{"formula": "CaCrF6", "sg": "R-3", "xc": "r2SCAN+U", "ρ_calc [g/cm^3]": 3.00, "energy relative to competing phases [meV/atom]": -31}
{"formula": "SrInAlAs2", "sg": "P-3m1", "xc": "r2SCAN+rVV10", "volume per atom [Å³ per atom]": 26.2}
{"formula": "Cr2ReO6", "sg": "No. 136", "xc": "r2SCAN+rVV10", "ρ_calc [g/cm^3]": 7.03, "atomization energy per atom [eV per atom]": 5.80}
{"formula": "HfAuAl", "sg": "F-43m", "xc": "r2SCAN with spin-orbit coupling", "r2SCAN spin splitting at the valence band maximum [meV]": 92, "r²SCAN spin-splitting energy ΔE at the CBM [meV]": 8, "Rashba parameter at the conduction band minimum (r2SCAN) [eV Å]": 0.31, "uniaxial spin fraction at the CB edge (r2SCAN) [%]": 50, "overall weight of one spin axis in the CB-edge spin texture with the r2SCAN meta-GGA [%]": 33}